crystal & symmetry & system & method & remark & result \\
\hline
TiGeC$_2$ & P6$_3$mc & - & DFT (PBE) & doubtful & directionally averaged hole effective mass (harmonic mean) 1.116 mₑ \\
wurtzite MgTe & P6$_3$mc & (10$\bar{1}$0) plane strained biaxially by -3% & r²SCAN+SOC & - & directionally averaged hole effective mass (harmonic mean) 0.450 mₑ \\
alpha-Li$_3$AlH$_6$ & - & - & AM05 & - & directionally averaged hole effective mass (harmonic mean) 1.005 mₑ \\
Li$_6$Se$_2$ClI & P4/mmm & - & DFT (PBE) & - & directionally averaged hole effective mass (harmonic mean) 0.940 mₑ \\
LiC & Immm & (010) plane strained biaxially by +1% & GLLB-SC & doubtful: the differences between the cells may be largely numerical noise or rounding & directionally averaged hole effective mass (harmonic mean) 2.003 mₑ \\
In$_2$Ga$_2$SSe$_3$ & - & ultrathin sheet, biaxial strain ε$_∥$ = -0.75% & DFT (PBEsol) & doubtful & directionally averaged hole effective mass (harmonic mean) 2.937 mₑ \\
Mg$_2$BVO$_6$ & R3 & -4.5% uniaxial deformation along [11$\bar{2}$0] & DFT (PBE) & doubtful & directionally averaged hole effective mass (harmonic mean) 2.059 mₑ \\
Ga$_2$AlP$_2$As & P3m1 & (0001)-plane biaxial strain: -3.6%, cell clamped out of plane & DFT (PBEsol) & - & directionally averaged hole effective mass (harmonic mean) 0.232 mₑ \\
Bi$_3$SbTe$_6$ & - & ultrathin sheet & r2SCAN meta-GGA & doubtful & directionally averaged hole effective mass (harmonic mean) 0.537 mₑ \\
Pb4SSeTe2 & C2/m & - & DFT (PBE) & doubtful & directionally averaged hole effective mass (harmonic mean) 0.136 mₑ \\
GeBi$_3$SbS$_7$ & P3m1 & - & rev-vdW-DF2 & - & directionally averaged hole effective mass (harmonic mean) 0.430 mₑ \\
GeSnO4 & C2 & - & optB88-vdW & - & directionally averaged hole effective mass (harmonic mean) 4.481 mₑ \\
Ga5P4As & R3m & -1.6% uniaxial strain along [1-100] & DFT (PBEsol) & - & directionally averaged hole effective mass (harmonic mean) 0.198 mₑ; strain-induced change in total energy 2.203 meV per atom; uniaxial stress σ (positive in tension) -2.138 GPa \\
HfSi$_3$O$_8$ & P3 & - & DFT (PBEsol) & - & directionally averaged hole effective mass (harmonic mean) 1.536 mₑ \\
KTl$_2$AsO$_4$ & I$\bar{4}$2m & - & r2SCAN meta-GGA & - & directionally averaged hole effective mass (harmonic mean) 0.456 mₑ \\
Ga$_3$PAs$_2$ & P3m1 & under +2.25% shear between [0001] and [1$\bar{1}$00] & DFT (PBE) & - & directionally averaged hole effective mass (harmonic mean) 0.090 mₑ; strain-induced change in total energy 1.389 meV per atom; shear component of the stress tensor 0.863 GPa \\
W3MoSe8 & Pmm2 & -1.5% uniaxial strain along [010] & PBE+D3(BJ) & - & directionally averaged hole effective mass (harmonic mean) 0.793 mₑ; strain-induced change in total energy 1.098 meV per atom; uniaxial stress σ (positive in tension) -1.135 GPa \\
SrCaTi2O6 & Cmcm & - & DFT (PBE) & doubtful & directionally averaged hole effective mass (harmonic mean) 1.657 mₑ \\
ScTaO4 & Pc & at 6 GPa & TPSS & doubtful & directionally averaged hole effective mass (harmonic mean) 2.588 mₑ \\
MoSSe & P$\bar{6}$m2 & (0001) plane strained biaxially by -1.5% & GFN1-xTB (tight binding) & doubtful: it relaxed to a cell whose proportions differ from the given one's by over 8% & directionally averaged hole effective mass (harmonic mean) 1.531 mₑ; strain-induced change in total energy 4.630 meV per atom; mean in-plane normal stress in the tension-positive convention -2.669 GPa \\
YInN2 & R-3m & - & DFT (PBEsol) & - & directionally averaged hole effective mass (harmonic mean) 0.610 mₑ \\
cubic Cs$_3$Sb & - & -2.4% uniaxial deformation along [110] & DFT (PBEsol) & doubtful & directionally averaged hole effective mass (harmonic mean) 0.588 mₑ \\
YLuSi$_2$O$_7$ & C2/m & (100) plane strained biaxially by -1.5% & DFT (PBEsol) & - & directionally averaged hole effective mass (harmonic mean) 2.975 mₑ; strain-induced change in total energy 4.075 meV per atom; mean in-plane normal stress in the tension-positive convention -3.216 GPa \\
TiRuTe & F-43m & +3% biaxial strain in the (111) plane & DFT (PBE) & - & directionally averaged hole effective mass (harmonic mean) 0.577 mₑ; strain-induced change in total energy 21.58 meV per atom; mean in-plane normal stress in the tension-positive convention 5.778 GPa \\